compound; symmetry; case; functional; remark; density of states within about 0.2 eV of the Fermi level [states/eV per atom]
niobium nitride; #225; at 2.5 GPa; optB88-vdW; doubtful; 0.466